Simulation summary

r²SCAN predicts that a (10-11)-oriented V3GaC2 surface in P63/mmc, no. 194 (top layer V, then C, Ga (out of GaC), V, V, V, C (out of GaC) and C) has a workfunction of 3.70 eV.